{"compound": "Ru(acac)3 adsorbed on Ru(0001) precovered with 3.1 C2H5 per nm²", "system": "1.59 nm² cell, acac: acetylacetonate", "method": "rev-vdW-DF2", "d(H_ads–Ru_surf), shortest [Å]": 1.97, "d(O_ads–Ru_surf), shortest [Å]": 2.09, "d(C_ads–Ru_surf), shortest [Å]": 2.19, "maximum C–C bond distance in the adsorbate [Å]": 1.52, "maximum Ru-O bond length within the adsorbate [Å]": 2.09, "maximum C-O bond length within the adsorbate [Å]": 1.42}
{"compound": "H(ads) on RuAl(100) (Al termination, CH₃ precoverage 6.5 nm⁻²)", "system": "simulation cell of 1.07 nm² in the surface plane", "method": "rev-vdW-DF2", "d(H_ads–Ru_surf), shortest [Å]": 1.65}